Simulation summary

PET-MAD (a learned potential) gives a Σ3 twist (110) grain boundary in Cu with C for its roomy atom a ΔE_seg per defect of -0.278 eV, an interfacial energy of the grain boundary of 0.604 J/m² and a GB expansion eGB of 0.462 angstrom.

r2SCAN predicts that the (112̄4) ruthenium grain boundary containing a substitutional carbon impurity at its compact site has a ΔE_seg per defect of -0.755 eV, an interfacial energy of the grain boundary of 1.57 J/m², a GB expansion eGB of 0.411 angstrom and a resistance-area product of 0.7488 fΩ m².

r2SCAN (relaxing) predicts that a Σ5(310) grain boundary in Mo with S for its tight atom has a ΔE_seg per defect of -2.78 eV, a GB expansion eGB of 0.790 angstrom and a resistance-area product of 1.434 fΩ m².

PET-MAD (a learned potential) gives a (10-13) grain boundary in Ru with S for its tight atom a ΔE_seg per defect of -0.23 eV and a GB expansion eGB of 0.655 angstrom.

PET-MAD (a learned potential) gives a Σ17(410) grain boundary in Cu with S in hole 1 and S in hole 3 a ΔE_seg per defect of -1.04 eV and a GB expansion eGB of 1.50 angstrom.